Within DFT (r2SCAN), Ag2CuHf in P4/nmm, tetragonal is found to have a mass density of 11.19 g/cm^3, an energy above the convex hull of competing phases of 98 meV atom⁻¹, a crystal binding energy relative to isolated atoms of 4.00 eV per atom and a N(EF) of 0.50 per eV per atom.
TeSe2 in P31, trigonal was studied in r²SCAN+D4, where its atomic volume equals 30.0 A^3/atom.
Within DFT (r2SCAN), AlSi3 in Pmma, orthorhombic is found to have a magnetization M of 0.00 Bohr magnetons per atom.
Within DFT (r2SCAN), NiCoTi2 in Pm-3m, cubic is found to have a formation energy from the elements of -0.36 eV per atom.
Mn2Cu2C in P-3m1 was studied in DFT (r2SCAN), where its mass density equals 7.38 g/cm^3, its crystal binding energy relative to isolated atoms equals 4.30 eV per atom and its N(EF) equals 0.426 per eV per atom.
L21 SnNbNi2 was studied in DFT (r2SCAN), where its magnetization M equals 0.00 Bohr magnetons per atom.
Within DFT (r2SCAN), HfCu3O5 in Cm, monoclinic is found to have a site magnetic moment (max.) of 0.64 μB, a net magnetization of 0.00 T and an E(lowest non-FM order) − E(FM) of -12 meV per magnetic atom.
Th2N2Se in P-3m1 was studied in DFT (r2SCAN), where its atomic volume equals 20.3 A^3/atom.
Within r²SCAN+U+rVV10, TiPb2O6 in P42/mnm, tetragonal is found to have a modulus of rigidity (G) of 71 GPa and an elastic modulus of 187 GPa.
InZn3Cu3 in P21/m, monoclinic was studied in DFT (r2SCAN), where its formation energy from the elements equals -0.09 eV per atom.
Within DFT (r2SCAN), orthorhombic perovskite magnesium metagermanate is found to have a mass density of 5.25 g/cm^3, an energy above the convex hull of competing phases of 100 meV atom⁻¹ and a crystal binding energy relative to isolated atoms of 5.07 eV per atom. Experimentally, MgGeO3 (ilmenite, R-3) has a density of 4.97 g/cm³.
Ga2Fe3Hf3Ge in P-62m, hexagonal was studied in DFT (r2SCAN), where its modulus of rigidity (G) equals 79 GPa and its elastic modulus equals 198 GPa.
Within DFT (r2SCAN), CaMg5Zn3P6 in P31m is found to have a magnetization M of 0.00 Bohr magnetons per atom.
Zr2W3B3 in Cmcm was studied in DFT (r2SCAN), where its atomic volume equals 13.1 A^3/atom.
Within PBEsol+DMFT at 600 K with a fixed double counting, paramagnetic, L12 Ni3Ge (double counting: fixed, bands: pbesol, kelvin: 600) is found to have an energy gap from paramagnetic DMFT of 0.0 eV, a ratio of the DMFT effective mass to the band mass of 1.57, an electronic specific heat coefficient γ per formula unit from dynamical mean-field theory of 7.9 mJ/(mol K²), a largest persistent on-site moment along one axis in the paramagnetic DMFT solution of 0.09 μB and a max. local √⟨m_z²⟩ (DMFT) of 1.00 μB.
SrCoGe in I41md was studied in DFT (r2SCAN), where its site magnetic moment (max.) equals 1.69 μB, its net magnetization equals 0.00 T, its absolute value of the spin polarization at EF equals 0.00 % and its E(lowest non-FM order) − E(FM) equals -61 meV per magnetic atom.